DFT results

When a complex of a lanthanum-on-aluminum substitution and a gallium-on-aluminum substitution in alpha-Al2O3 (charge +1, spin 1/2, about C1 symmetry, nucleus: O with 3 Al at 1.87 to 2.00 Å and 1 O at 2.13 Å, with the most spin) is calculated with r²SCAN on HSE06 geometries, the eQV_zz/h at the ¹⁷O nucleus is -7.54 MHz and the spin-up minus spin-down electron count in the atom's Voronoi cell is 0.500 electrons. We ran r²SCAN on HSE06 geometries on a complex of an oxygen monovacancy and an aluminum-on-zirconium substitution in monoclinic ZrO2 (space group #14) (charge +2, spin 1/2, on the O site with 3 Zr at a mean 2.09 Å, about C1 symmetry, nucleus: O with 3 Zr at 2.02 to 2.23 Å, 2.58 Å from the atom with the most spin) and found that its eQV_zz/h at the ¹⁷O nucleus is -1.19 MHz and its spin-up minus spin-down electron count in the atom's Voronoi cell is 0.063 electrons. We ran r²SCAN on HSE06 geometries on Se on O's site in monoclinic HfO2 (space group P21/c) (charge +1, spin 1/2, on the O site with 3 Hf at a mean 2.08 Å, about C1 symmetry, nucleus: O with 4 Hf at 2.17 to 2.27 Å, 2.81 Å from the atom with the most spin) (remark: this charge is never the stable one) and found that its eQV_zz/h at the ¹⁷O nucleus is -0.60 MHz and its spin-up minus spin-down electron count in the atom's Voronoi cell is 0.067 electrons. We ran r²SCAN on HSE06 geometries on a complex of a tantalum-on-hafnium substitution and an aluminum-on-zirconium substitution in hafnium zirconium oxide (HfZrO4) (space group #7) (polar orthorhombic phase, Hf and Zr in alternate (001) planes, charge -1, spin 1/2, about C1 symmetry, nucleus: O with 2 Zr at 2.10 to 2.22 Å, 1 Ta at 2.16 Å and 1 Hf at 2.25 Å, 2.16 Å from the atom with the most spin) and found that its eQV_zz/h at the ¹⁷O nucleus is -1.93 MHz and its spin-up minus spin-down electron count in the atom's Voronoi cell is 0.040 electrons. We ran r²SCAN on HSE06 geometries on a complex of a titanium-on-hafnium substitution and a phosphorus-on-silicon substitution in zircon-type HfSiO4 (charge -2, spin 1/2, about C1 symmetry, nucleus: O with 1 Si at 1.62 Å, 1 Ti at 2.11 Å and 1 Hf at 2.21 Å, 2.11 Å from the atom with the most spin) (remark: the sign means little, as η is near 1) and found that its eQV_zz/h at the ¹⁷O nucleus is 2.53 MHz. When a complex of a titanium-on-magnesium substitution and a sodium-on-magnesium substitution in magnesium oxide (MgO) (charge -1, spin 1, about C2v symmetry, nucleus: O with 6 Mg at 2.10 to 2.11 Å, 4.72 Å from the atom with the most spin, mean of 4 alike) is calculated with r²SCAN on HSE06 geometries, the eQV_zz/h at the ¹⁷O nucleus is 0.07 MHz and the spin-up minus spin-down electron count in the atom's Voronoi cell is 0.001 electrons.